Task: estimate the r²SCAN+SOC result for Al_Mo (q = 0) in Al6MoTi (P4/mmm, tetragonal) (32-atom simulation cell).
Answer: density of states within about 0.4 eV of the Fermi level 0.316 states/eV per atom

Q: What does DFT-r2SCAN give for NiRh2Cs2S4 (Fmmm, orthorhombic) (remark: doubtful; without LO-TO splitting)?
A: The highest zone-center phonon is 384 cm-1.

Task: estimate the DFT-PBEsol result for Zn5PdMg2 (I4/mmm, tetragonal).
Answer: density of states within about 0.4 eV of the Fermi level 0.312 states/eV per atom

Q: What does DFT-r2SCAN give for Ge_Au (q = 0) (4-fold site) in Ga4Au3Ba2Ge (P-4m2, tetragonal) (30-atom simulation cell)?
A: The density of states within about 0.4 eV of the Fermi level is 0.435 states/eV per atom.

Task: estimate the DFT-PBEsol result for Zn_Al (site 1 of 2) in Al2Rh4FeMg (P4/mmm, tetragonal) (sublattice concentration 1/8).
Answer: substitution energy 1.57 eV

Q: What does DFT-HSE06 give for MoZr2HfC4(010) (C2/m, monoclinic) (t_film = 8.1 Å)?
A: The theoretical band gap is 0.00 eV.

Task: estimate the HISS result for ZnZr2N(001) (Cmcm, orthorhombic) (t_film = 8.8 Å).
Answer: theoretical band gap 0.00 eV

Task: estimate the r²SCAN0 result for Ru substituting for Ge in Mg2GeO4 (I41/amd) (1 in 4).
Answer: theoretical widest gap near the Fermi level 3.637 eV and theoretical gap between filled and empty levels 3.637 eV
Experimentally, Mg2GeO4 (spinel, Fd-3m) has an optical gap of 5.1 eV (film, spectroscopic ellipsometry).